First-principles data

According to r²SCAN shifted to the HSE06 gap, the aluminum oxide Al2O3 (P21/c) has an onset of direct absorption at 1 per μm of 6.29 eV, a computed onset above band gap of 0.08 eV, an onset of direct absorption at 10 per μm of 7.70 eV, a direct absorption at 589 nm of 0.00 per μm and an efficiency of an ideal solar cell 0.5 μm thick by direct absorption of 0.0 %. According to r²SCAN shifted to the HSE06 gap, the rubidium lead niobium oxide RbPbNbO4 (P21/m) has an onset of direct absorption at 1 per μm of 4.70 eV, a computed onset above band gap of 0.08 eV, an onset of direct absorption at 10 per μm of 5.27 eV, a direct absorption at 589 nm of 0.00 per μm and an efficiency of an ideal solar cell 0.5 μm thick by direct absorption of 0.0 %. According to r²SCAN+rVV10 shifted to the HSE06 gap, C8H7BrN4 (Pca21) has an onset of direct absorption at 1 per μm of 4.45 eV, a computed onset above band gap of 0.00 eV, an onset of direct absorption at 10 per μm of 4.50 eV, a direct absorption at 589 nm of 0.00 per μm and an efficiency of an ideal solar cell 0.5 μm thick by direct absorption of 0.0 %. At the r²SCAN+rVV10 shifted to the HSE06 gap level, ordered Cs0.5K0.5PbCl3 (R3) shows an onset of direct absorption at 1 per μm of 3.61 eV, a computed onset above band gap of 0.03 eV, an onset of direct absorption at 10 per μm of 4.09 eV, a direct absorption at 589 nm of 0.00 per μm and an efficiency of an ideal solar cell 0.5 μm thick by direct absorption of 0.8 %. According to r²SCAN shifted to the HSE06 gap, rutile-like CoC4N6 has an onset of direct absorption at 1 per μm of 4.12 eV, a computed onset above band gap of 0.13 eV, an onset of direct absorption at 10 per μm of 5.33 eV, a direct absorption at 589 nm of 0.00 per μm and an efficiency of an ideal solar cell 0.5 μm thick by direct absorption of 0.0 %. At the r²SCAN+rVV10 shifted to the HSE06 gap level, the calcium gallium selenide CaGa2Se4 (I422) shows an onset of direct absorption at 1 per μm of 3.50 eV, a computed onset above band gap of 0.87 eV, an onset of direct absorption at 10 per μm of 3.75 eV, a direct absorption at 589 nm of 0.00 per μm and an efficiency of an ideal solar cell 0.5 μm thick by direct absorption of 1.3 %. According to r²SCAN shifted to the HSE06 gap with spin–orbit coupling, CaAtBr (C2/m) has an onset of direct absorption at 1 per μm of 3.92 eV, a computed onset above band gap of 0.25 eV, an onset of direct absorption at 10 per μm of 4.35 eV, a direct absorption at 589 nm of 0.00 per μm and an efficiency of an ideal solar cell 0.5 μm thick by direct absorption of 0.1 %. According to r²SCAN+U+rVV10 shifted to the HSE06 gap, the thallium calcium chromium chloride TlCaCrCl6 (P-31c) has an onset of direct absorption at 1 per μm of 3.25 eV, a computed onset above band gap of 0.15 eV, an onset of direct absorption at 10 per μm of 3.47 eV, a direct absorption at 589 nm of 0.00 per μm and an efficiency of an ideal solar cell 0.5 μm thick by direct absorption of 2.5 %. At the r²SCAN+rVV10 shifted to the HSE06 gap level, C17H14O6 (P-1) shows an onset of direct absorption at 1 per μm of 3.44 eV, a computed onset above band gap of 0.38 eV, an onset of direct absorption at 10 per μm of 3.47 eV, a direct absorption at 589 nm of 0.00 per μm and an efficiency of an ideal solar cell 0.5 μm thick by direct absorption of 1.6 %. According to r²SCAN shifted to the HSE06 gap, gamma-CuMoO4 (P-1) has an onset of direct absorption at 1 per μm of 3.43 eV, a computed onset above band gap of 0.03 eV, an onset of direct absorption at 10 per μm of 3.84 eV, a direct absorption at 589 nm of 0.00 per μm and an efficiency of an ideal solar cell 0.5 μm thick by direct absorption of 1.5 %. According to r²SCAN+rVV10 shifted to the HSE06 gap, C28H18N6O10Zn2 (P-1) has an onset of direct absorption at 1 per μm of 3.70 eV, a computed onset above band gap of 0.46 eV, an onset of direct absorption at 10 per μm of 3.77 eV, a direct absorption at 589 nm of 0.00 per μm and an efficiency of an ideal solar cell 0.5 μm thick by direct absorption of 0.8 %. According to r²SCAN+rVV10 shifted to the HSE06 gap, C6H8N12Zn (P-1) has an onset of direct absorption at 1 per μm of 4.77 eV, a computed onset above band gap of 0.25 eV, an onset of direct absorption at 10 per μm of 5.84 eV, a direct absorption at 589 nm of 0.00 per μm and an efficiency of an ideal solar cell 0.5 μm thick by direct absorption of 0.0 %. At the r²SCAN+rVV10 shifted to the HSE06 gap level, C8H12CuN2O8S2 (P21/c) shows an onset of direct absorption at 1 per μm of 4.40 eV, a computed onset above band gap of 0.17 eV, an onset of direct absorption at 10 per μm of 4.46 eV, a direct absorption at 589 nm of 0.00 per μm and an efficiency of an ideal solar cell 0.5 μm thick by direct absorption of 0.0 %. At the r²SCAN+rVV10 shifted to the HSE06 gap level, Ag(XeF2)2(PF6) (I4/mcm) shows an onset of direct absorption at 1 per μm of 2.87 eV, a computed onset above band gap of 0.17 eV, an onset of direct absorption at 10 per μm of 3.06 eV, a direct absorption at 589 nm of 0.00 per μm and an efficiency of an ideal solar cell 0.5 μm thick by direct absorption of 5.7 %. According to r²SCAN+U shifted to the HSE06 gap, the nickel scandium fluoride NiScF6 (R-3) has an onset of direct absorption at 1 per μm of 3.68 eV, a computed onset above band gap of 0.11 eV, an onset of direct absorption at 10 per μm of 3.83 eV, a direct absorption at 589 nm of 0.00 per μm and an efficiency of an ideal solar cell 0.5 μm thick by direct absorption of 0.6 %. According to r²SCAN+rVV10 shifted to the HSE06 gap, Ba3O2At2 (C2/m) has an onset of direct absorption at 1 per μm of 3.68 eV, a computed onset above band gap of 0.29 eV, an onset of direct absorption at 10 per μm of 4.85 eV, a direct absorption at 589 nm of 0.00 per μm and an efficiency of an ideal solar cell 0.5 μm thick by direct absorption of 0.6 %.